Computed values

We ran r²SCAN+U on Sr2CoSbO6(111) (space group C2/m, #12) (top layer 2 O, then O, from the bulk band edges) and found that its electron affinity (EA) is 4.95 eV. We ran r²SCAN with HSE06 band edges on P replacing N (P_N) in BeCN2 (space group I-42d, #122) (remark: further charges may be stable) and found that its (0/-2) charge transition level above the VBM is 4.09 eV and its (0/-2) charge transition level below the CBM is 1.72 eV. When Sr on Ag's site in Ag4SiO4 (space group P42/n) (in equilibrium with the phases into which the crystal would decompose) is calculated with r²SCAN with HSE06 band edges (remark: further charges may be stable), the formation energy in the +1 charge state with the Fermi level at the valence band maximum is 1.12 eV and the formation energy in the -1 charge state with the Fermi level at the valence band maximum is 4.47 eV. When CaZrO3(01-12) (space group R-3, #148) (top layer O, then O and Ca) is calculated with r2SCAN, the shift of the outer O atoms toward the vacuum, relative to the slab midplane is -0.06 Å.